We ran optB86b-vdW on a neutral Ge interstitial in GeSi2 (Pmna) (24-atom cell, Si-rich) (remark: doubtful: it includes the strain energy of another functional's geometry) and found that its ΔEf is 3.46 eV.
We ran r2SCAN+rVV10 on Lu-site Ti (7-fold site) in Lu₃TaO₇ (C222₁) (1 out of 12) and found that its net magnetic moment of the simulation cell (spin only) is 1 μB and its largest on-site spin moment is 0.691 μB.
We ran DFT (LDA) on an ultrathin sheet of SbSeCl (P3m1) (number of layers: 2) (remark: doubtful) and found that its CBM depth below vacuum is 4.56 eV.
When a (100) film of Tc2P3 (about 10 Å thick) is calculated with DFT-PBEsol, the work function φ is 5.11 eV.
When Zr₈Ga₄B₃C (R3̄m) is calculated with PET-OMAD-S (machine-learned potential), the isotropic shear modulus μ (Hill approximation) is 63.43 GPa, the Hill-averaged Young's modulus is 160.1 GPa, the elastic modulus C11 is 221.9 GPa, the elastic modulus C12 is 56.93 GPa, the elastic modulus C13 is 82.15 GPa and the elastic modulus C33 is 138.2 GPa.
When NaAg2Tl3S6 (C2/m) is calculated with PBEsol+D3(BJ) (remark: doubtful: it includes the strain energy of another functional's geometry), the formation energy per atom is -0.36 eV/atom.
We ran vdW-DF-cx on Cs₂HfBr₅I (I4mm) and found that its directionally averaged hole effective mass (harmonic mean) is 0.840 m_e.
When a neutral Li interstitial in LaGaOSe2 (Pca21) (40-atom cell) is calculated with MS1, the computed largest Eg near the Fermi energy is 1.336 eV and the computed gap between the highest occupied and lowest unoccupied levels is 0.000 eV.
We ran DFT-r2SCAN on Al-site Sn (10-fold site) in Fe₃Al₄ (C2/m) (4.17% Sn doping) and found that its DOS within ~0.4 eV of EF is 0.403 states/eV per atom, its spin polarization near the Fermi level is -33.34 %, its net magnetic moment of the simulation cell (spin only) is 34.65 μB and its largest on-site spin moment is 2.316 μB.
We ran DFT (LDA) on KFeCl₄ (P2₁/c) and found that its directionally averaged hole effective mass (harmonic mean) is 2.258 m_e and its largest on-site spin moment is 3.851 μB.
When Y₂NiGe₂ (C2/m) is calculated with PET-OMat-S (machine-learned potential), the formation energy per atom is -0.85 eV/atom.
When TaAgPdCu (P4/nmm) is calculated with DFT-r2SCAN, the mean atomic volume is 15.2 Å³ per atom.